Computed values

[LDA] Mg2FeH6 (Fm-3m, no. 225): E_form = -0.50 eV/atom [measured: formation enthalpy -232.2 kJ/mol]